ordered Ga$_{0.625}$Al$_{0.375}$As in #160, uniaxial strain ε = +0.5% along [11$\bar{2}$0] by r2SCAN → effective mass of electrons 0.08 m_0
C$_{20}$H$_{14}$N$_{4}$ in #2, under 3 GPa by PBEsol+D3(BJ) → effective mass of electrons 1.69 m_0
Ba3SeO6 in R-3 by r2SCAN → effective mass of electrons 0.61 m_0
Zn4SeTe2S in Cm, -0.8% uniaxial strain along [001] by PBEsol → effective mass of electrons 0.11 m_0
monoclinic NbAlO$_{4}$, uniaxial strain ε = +0.8% along [010] by PBEsol (remark: doubtful) → effective mass of electrons 1.27 m_0
C$_{10}$H$_{14}$N$_{4}$O$_{3}$ in #2 by HSE12s → effective mass of electrons 1.45 m_0
C$_{4}$H$_{12}$Si in #62, under 4 GPa by non-SCC DFTB+LJ (tight binding) (remark: doubtful) → effective mass of electrons 6.84 m_0
HfZnCuLiS$_{4}$ in #16, uniaxial strain ε = -2% along [010] by HSE06 → effective mass of electrons 0.50 m_0